Simulation summary

Task: estimate the optB88-vdW result for NaSb (P4/mmm).
Answer: wavenumber of the lowest-lying optical phonon at the Brillouin zone centre (negative if imaginary) 112.9 cm⁻¹

Task: estimate the r²SCAN result for a sheet of Mo2S3Te (+1.5% biaxial strain in its plane).
Answer: electron band mass 0.44 m₀

Task: estimate the PBEsol result for InScSe3 (P6_3/mmc).
Answer: density 5.022 g/cm^3, average nearest-neighbor distance 2.647 angstrom, cell length a 4.314 angstrom, c lattice constant 16.27 angstrom and average Se-site bond length (first coordination sphere) 2.720 angstrom

Task: estimate the LAK result for Y2HfZrO7 (Cm) (constrained to the Y2HfGeO7 lattice).
Answer: electron band mass 0.51 m₀

Q: What does PBE+D3(BJ) give for AlN (P6_3/mmc) (starting prototype: NiAs)?
A: The relative permittivity εr (electronic contribution, averaged over directions) is 5.253, the mean long-wavelength refractive index is 2.292 and the refractive index difference ne − no is 0.041.
When AlN (P63mc) is measured, the electronic permittivity is 4.6. When AlN (wurtzite, P63mc) is measured, the refractive index is 2.15 (300 K, infrared).

Q: What does MACE-MPA-0 (machine-learned potential) give for ordered Mg0.5Zn0.5SnO3 (R3) (+1.5% biaxial strain in (0001), no Poisson relaxation)?
A: The E_strain is 6.275 meV per atom and the avg. in-plane stress (+ = tension) is 5.488 GPa.

Task: estimate the PBE result for T′-phase Pr2CuO4 (-1% (001) biaxial strain).
Answer: out-of-plane strain ε⊥ for the (001) orientation 0.566 %

Q: What does PBEsol give for TiBiFe2O6 (R3) (+1% biaxial strain in the (0001) plane)?
A: The out-of-plane strain ε⊥ for the (0001) orientation is -1.252 %.

Q: What does GFN1-xTB (tight binding) give for ordered Zr0.25Ti0.75O2 (Immm) (+2% (001) biaxial strain) (remark: doubtful)?
A: The electron band mass is 1.60 m₀.

Task: estimate the PET-OMAD-S (machine-learned potential) result for La2Hg (P63/mmc) (remark: doubtful: it relaxed to a cell whose proportions differ from the given one's by over 8%).
Answer: ΔEf -0.48 eV per atom

Task: estimate the MACE-MPA-0 (machine-learned potential) result for ordered Zr0.25Hf0.5Ti0.25O2 (C222).
Answer: volume 13.8 Å3/atom

Task: estimate the LDA result for CoNi (R-3m).
Answer: DOS within ~0.4 eV of EF 1.182 states/eV per atom, near-EF spin polarization -66.66 % and highest spin magnetic moment among all atomic sites 1.650 μB
As measured, CoNi (Fm-3m) has an ordered moment of 1.8 μB (for Co, neutron diffraction).